r2SCAN, harmonic predicts that GaCoZr (P-62m, #189) has a lowest optical phonon at Γ (negative if imaginary) by r2SCAN of 115 cm⁻¹, a highest phonon at Γ without the LO shift by r2SCAN of 240 cm⁻¹, a lowest phonon among the waves that double the cell (negative if imaginary) by r2SCAN of 74 cm⁻¹, a most imaginary phonon (negative, or 0 if there is none) by r2SCAN of 0 cm⁻¹, a top of the phonon spectrum by r2SCAN of 257 cm⁻¹ and a mean phonon frequency by r2SCAN of 174 cm⁻¹. r2SCAN, harmonic predicts that rocksalt HfN (Fm-3m, #225) has a lowest optical phonon at Γ (negative if imaginary) by r2SCAN of 492 cm⁻¹, a highest phonon at Γ without the LO shift by r2SCAN of 492 cm⁻¹, a lowest phonon among the waves that double the cell (negative if imaginary) by r2SCAN of 118 cm⁻¹, a most imaginary phonon (negative, or 0 if there is none) by r2SCAN of 0 cm⁻¹, a top of the phonon spectrum by r2SCAN of 535 cm⁻¹ and a mean phonon frequency by r2SCAN of 313 cm⁻¹. r2SCAN, harmonic gives HfCaSb2 (R-3m, #166) a lowest optical phonon at Γ (negative if imaginary) by r2SCAN of 104 cm⁻¹, a highest phonon at Γ without the LO shift by r2SCAN of 190 cm⁻¹, a lowest phonon among the waves that double the cell (negative if imaginary) by r2SCAN of 43 cm⁻¹, a most imaginary phonon (negative, or 0 if there is none) by r2SCAN of 0 cm⁻¹, a top of the phonon spectrum by r2SCAN of 201 cm⁻¹ and a mean phonon frequency by r2SCAN of 123 cm⁻¹. r2SCAN, harmonic predicts that InBiS2 (R-3m, #166) has a lowest optical phonon at Γ (negative if imaginary) by r2SCAN of 38 cm⁻¹, a highest phonon at Γ without the LO shift by r2SCAN of 215 cm⁻¹, a lowest phonon among the waves that double the cell (negative if imaginary) by r2SCAN of 26 cm⁻¹, a most imaginary phonon (negative, or 0 if there is none) by r2SCAN of 0 cm⁻¹, a top of the phonon spectrum by r2SCAN of 231 cm⁻¹ and a mean phonon frequency by r2SCAN of 110 cm⁻¹. r2SCAN, harmonic predicts that In2Ru (Fddd, #70) has a lowest optical phonon at Γ (negative if imaginary) by r2SCAN of 41 cm⁻¹, a highest phonon at Γ without the LO shift by r2SCAN of 224 cm⁻¹, a lowest phonon among the waves that double the cell (negative if imaginary) by r2SCAN of 53 cm⁻¹, a most imaginary phonon (negative, or 0 if there is none) by r2SCAN of 0 cm⁻¹, a top of the phonon spectrum by r2SCAN of 224 cm⁻¹ and a mean phonon frequency by r2SCAN of 134 cm⁻¹. r2SCAN, harmonic gives Ba9Y2Si6O24 (R-3) a lowest optical phonon at Γ (negative if imaginary) by r2SCAN of 28 cm⁻¹, a highest phonon at Γ without the LO shift by r2SCAN of 1000 cm⁻¹, a lowest phonon among the waves that double the cell (negative if imaginary) by r2SCAN of -22 cm⁻¹, a most imaginary phonon (negative, or 0 if there is none) by r2SCAN of -22 cm⁻¹ and a top of the phonon spectrum by r2SCAN of 1061 cm⁻¹. r2SCAN, harmonic gives Al2Cd (P-3m1, #164) a lowest optical phonon at Γ (negative if imaginary) by r2SCAN of 65 cm⁻¹, a highest phonon at Γ without the LO shift by r2SCAN of 285 cm⁻¹, a lowest phonon among the waves that double the cell (negative if imaginary) by r2SCAN of 34 cm⁻¹, a most imaginary phonon (negative, or 0 if there is none) by r2SCAN of 0 cm⁻¹, a top of the phonon spectrum by r2SCAN of 288 cm⁻¹ and a mean phonon frequency by r2SCAN of 159 cm⁻¹. r2SCAN, harmonic gives CuBC4N4 (P-43m, #215) a lowest optical phonon at Γ (negative if imaginary) by r2SCAN of 83 cm⁻¹, a highest phonon at Γ without the LO shift by r2SCAN of 2315 cm⁻¹, a lowest phonon among the waves that double the cell (negative if imaginary) by r2SCAN of 28 cm⁻¹, a most imaginary phonon (negative, or 0 if there is none) by r2SCAN of 0 cm⁻¹, a top of the phonon spectrum by r2SCAN of 2315 cm⁻¹ and a mean phonon frequency by r2SCAN of 620 cm⁻¹. r2SCAN, harmonic gives TaCuO3 (R-3c, #167) a lowest optical phonon at Γ (negative if imaginary) by r2SCAN of 37 cm⁻¹, a highest phonon at Γ without the LO shift by r2SCAN of 847 cm⁻¹, a lowest phonon among the waves that double the cell (negative if imaginary) by r2SCAN of -16 cm⁻¹, a most imaginary phonon (negative, or 0 if there is none) by r2SCAN of -16 cm⁻¹ and a top of the phonon spectrum by r2SCAN of 847 cm⁻¹. r2SCAN, harmonic gives ScNi (Pm-3m) a lowest optical phonon at Γ (negative if imaginary) by r2SCAN of 201 cm⁻¹, a highest phonon at Γ without the LO shift by r2SCAN of 201 cm⁻¹, a lowest phonon among the waves that double the cell (negative if imaginary) by r2SCAN of 80 cm⁻¹, a most imaginary phonon (negative, or 0 if there is none) by r2SCAN of 0 cm⁻¹, a top of the phonon spectrum by r2SCAN of 287 cm⁻¹ and a mean phonon frequency by r2SCAN of 161 cm⁻¹. r2SCAN, harmonic gives AlZnON (Pmc21, #26) a lowest optical phonon at Γ (negative if imaginary) by r2SCAN of 106 cm⁻¹, a highest phonon at Γ without the LO shift by r2SCAN of 779 cm⁻¹, a lowest phonon among the waves that double the cell (negative if imaginary) by r2SCAN of 87 cm⁻¹, a most imaginary phonon (negative, or 0 if there is none) by r2SCAN of 0 cm⁻¹, a top of the phonon spectrum by r2SCAN of 904 cm⁻¹ and a mean phonon frequency by r2SCAN of 426 cm⁻¹. r2SCAN, harmonic gives orthorhombic CaZrO3 (Pnma) a lowest optical phonon at Γ (negative if imaginary) by r2SCAN of 91 cm⁻¹, a highest phonon at Γ without the LO shift by r2SCAN of 770 cm⁻¹, a lowest phonon among the waves that double the cell (negative if imaginary) by r2SCAN of 66 cm⁻¹, a most imaginary phonon (negative, or 0 if there is none) by r2SCAN of 0 cm⁻¹, a top of the phonon spectrum by r2SCAN of 770 cm⁻¹ and a mean phonon frequency by r2SCAN of 324 cm⁻¹.